DFT results

According to r2SCAN on HSE06 geometries, Mg on Si's site next to Si on C's site in 4H-SiC (space group P63mc) (4H polytype, charge +1, spin 1/2, on the hexagonal site of Si and the quasi-cubic site of C, about Cs symmetry, nucleus: Si with 3 C at 1.87 to 1.90 Å and 1 Si at 2.30 Å, 2.3 Å from the atom with the most spin) (remark: this charge is never the stable one; the isotropic part lacks core polarization) has an isotropic hyperfine constant a(²⁹Si) of 10.4 MHz and a b(²⁹Si) (A∥ = a + 2b) of 0.55 MHz.